{"compound": "bare NiAl(110)", "system": "ordered monolayer of the thiol C11H24S (R-SH → RS* + ½ H2, R = undecyl)", "method": "optB88-vdW on rev-vdW-DF2 geometries", "remark": "this kind of calculation missed its lab check", "most favorable packing density by energy per molecule (3.46 or 4.33) [molecules/nm²]": 3.46}
{"compound": "clean Cu(110)", "system": "ordered monolayer of the thiol C12H26S (R-SH → RS* + ½ H2, R = dodecyl)", "method": "BEEF-vdW on rev-vdW-DF2 geometries", "remark": "this kind of calculation missed its lab check; without the metal adatoms that real thiolates bind", "SAM packing density with the lowest energy per adsorbate (3.72 vs 4.46 vs 5.58) [molecules/nm²]": 5.58}
{"compound": "rutile SnO2, clean (110) surface", "system": "ordered monolayer of the carboxylic acid C8H8O2 (R-COOH → RCOO* + H*, R = benzyl, H* on a surface anion)", "method": "BEEF-vdW on rev-vdW-DF2 geometries", "remark": "this kind of calculation missed its lab check; sensitive to the slab's thickness; at one density or more, not every molecule is bonded to the surface; at one density or more, protons moved, so the layer isn't quite the equation's product", "SAM packing density with the lowest energy per adsorbate (2.33 vs 3.11 vs 4.66) [molecules/nm²]": 2.33}
{"compound": "pristine MgO(100)", "system": "ordered monolayer of the carboxylic acid C9H18O2 (R-COOH → RCOO* + H*, R = octyl, H* on a surface anion)", "method": "r²SCAN+rVV10 on rev-vdW-DF2 geometries", "remark": "this kind of calculation missed its lab check", "SAM packing density with the lowest energy per adsorbate (3.25 vs 3.79 vs 4.55) [molecules/nm²]": 4.55}
{"compound": "pristine RuAl(110)", "system": "ordered monolayer of the amine C18H39N (R-NH2 → RNH2*, R = octadecyl)", "method": "optB88-vdW on rev-vdW-DF2 geometries", "remark": "this kind of calculation missed its lab check; r2SCAN+rVV10's magnetism here may be an artefact", "SAM packing density with the lowest energy per adsorbate (3.19 vs 3.99 vs 5.32) [molecules/nm²]": 3.19}
{"compound": "uncoated hexagonal La2O3 (0001)", "system": "ordered monolayer of the thiol C10H5F17S (R-SH → RS* + H*, R = 1H,1H,2H,2H-perfluorodecyl, H* on a surface anion)", "method": "rev-vdW-DF2", "remark": "this kind of calculation missed its lab check; at one density or more, includes a rearrangement of the surface", "SAM packing density with the lowest energy per adsorbate (2.49 vs 2.99 vs 3.74) [molecules/nm²]": 3.74}
{"compound": "clean Rh(111)", "system": "ordered monolayer of the phosphonic acid C11H25O4P (R-PO(OH)2 → RPO3H* + ½ H2, R = 11-hydroxyundecyl)", "method": "rev-vdW-DF2", "remark": "this kind of calculation missed its lab check", "SAM packing density with the lowest energy per adsorbate (3.22 vs 4.02 vs 4.6) [molecules/nm²]": 4.02}
{"compound": "bare Ir(111)", "system": "ordered monolayer of the carboxylic acid C12H25NO2 (R-COOH → RCOO* + ½ H2, R = 11-aminoundecyl)", "method": "optB88-vdW on rev-vdW-DF2 geometries", "remark": "this kind of calculation missed its lab check", "SAM packing density with the lowest energy per adsorbate (3.93 vs 4.49 vs 5.24) [molecules/nm²]": 4.49}